Simulation summary

1. Au2AgZn4(10-11) surface (R-3m), 11.1 Å thin film: HSEsol work function 4.08 eV
2. CdZnGe2As4 (I-4), Ga(Ge) (site 2 of 2), substitution level 1/8: BEEF-vdW substitution energy -0.15 eV
3. Ni5GeSi (P4/mmm), Bi(Ge), substitution level 1/4: DFT (r2SCAN) lattice constant a 3.659 Å, lattice constant c 6.187 Å, mean distance from the doped site to its 12 nearest neighbours 2.638 Å, change in volume per atom 3.117 %
4. silver metagermanate(100) surface (Cmc2_1), 4.8 Å thin film: hybrid DFT (HSE06) calculated smallest direct gap 2.645 eV